Calculated properties

DFT (PBEsol) predicts that Zn on the Co site (Zn_Co) (site 3 of 4) in Ta2Nb2RuCo7 (space group #12) (1 out of 21) has a density of electronic states g(E) within roughly 0.4 eV on either side of the Fermi level of 1.410 states/eV per atom, a spin polarisation near the Fermi level of -1.11 % and a maximum site-projected spin moment of 0.135 Bohr magnetons.
hybrid DFT (HSE06) predicts that Sn on the Pt site (Sn_Pt) in Pt3In7 (space group #229) (1 out of 12) has a density of electronic states g(E) within roughly 0.4 eV on either side of the Fermi level of 0.200 states/eV per atom.
HSEsol predicts that Cu on the Pd site (Cu_Pd) (4-fold site) in dipalladium silicide (space group #157) (1 out of 18) has a density of electronic states g(E) within roughly 0.4 eV on either side of the Fermi level of 0.137 states/eV per atom.
DFT (r2SCAN) gives Cu substituting for Zn in SrMgZn (space group P-6m2) (1 in 12) a density of electronic states g(E) within roughly 0.4 eV on either side of the Fermi level of 0.700 states/eV per atom.
DFT (r2SCAN) predicts that a neutral Pd vacancy (V_Pd) in Ca4PdAu2Ag (space group #166) (32-site supercell) has a density of electronic states g(E) within roughly 0.4 eV on either side of the Fermi level of 0.569 states/eV per atom.
SOGGA11 gives a neutral N vacancy (site 2 of 2) in Zr4N3 (space group C2/m) (42-atom cell) a density of electronic states g(E) within roughly 0.4 eV on either side of the Fermi level of 0.421 states/eV per atom.
PBEsol+SOC predicts that Gd on the Ta site (Gd_Ta) in α-ditantalum carbide (space group #164) (1 out of 18) has a density of electronic states g(E) within roughly 0.4 eV on either side of the Fermi level of 0.398 states/eV per atom, a total spin magnetic moment of the cell of 7.244 Bohr magnetons, a maximum site-projected spin moment of 6.759 Bohr magnetons and a maximum on-site orbital magnetic moment (absolute value) of 0.004 Bohr magnetons.
DFT-LDA gives Ta3Si5C8 (space group #6) a density of electronic states g(E) within roughly 0.4 eV on either side of the Fermi level of 0.333 states/eV per atom.